DFT results

| Compound | Space group | System | Theory | Remark | Isotropic ⁶⁹Ga hyperfine coupling a [MHz] | Axial ⁶⁹Ga hyperfine coupling b (A∥ = a + 2b) [MHz] |
|---|---|---|---|---|---|---|
| gallium nitride GaN | - | B substitutional on Ga neighboring a Fe substitutional on Ga, charge +1, spin 3, about C1 symmetry, nucleus: Ga with 4 N at 1.93 to 1.95 Å, 5.5 Å from the atom with the most spin | HSE06 | a state with opposed spins is lower; not HSE06's ground state; the isotropic part lacks core polarization | -16.3 | -0.15 |
| beta-Ga2O3 | C2/m, #12 | Ca substitutional on Ga neighboring a native Ga interstitial, charge +1, spin 1/2, on the Ga site with 6 O at a mean 2.00 Å, about C1 symmetry, nucleus: Ga with 4 O at 1.82 to 2.12 Å and 1 Ga at 2.47 Å, part of the defect and with the most spin | HSE06 | this charge is never the stable one; the isotropic part lacks core polarization | 2136 | 73.5 |
| gallium arsenide GaAs | - | C substitutional on As neighboring a Ga antisite on the As site, charge 0, spin 1/2, about Cs symmetry, nucleus: Ga with 4 As at 2.45 to 2.48 Å, 6.04 Å from the atom with the most spin, mean of 2 alike | r2SCAN on HSE06 geometries | probably depends on the cell's size; the isotropic part lacks core polarization; in a test radical the isotropic part was over 25% off the all-electron value | 17.2 | 4.73 |